DFT results

the RPA on the bulk modulus (on r²SCAN's orbitals) run on CuAlSnS4 (Imma, No. 74) finished: bulk modulus by the RPA = 93.3 GPa
the RPA on a second structure type (on r²SCAN's orbitals) run on half-Heusler ScPtSb (F-43m, No. 216) finished: relative energy of the ZrBeSi-type form by the RPA = 355 meV per atom, absolute RPA energy difference from the ZrBeSi-type form = 355 meV per atom
r2SCAN run on CaGa2SnN4 (I-42m) finished: electronic permittivity by r2SCAN = 6.19
r2SCAN run on Fe4Ir (I4/m, No. 87) finished: volume = 12 Å³ per atom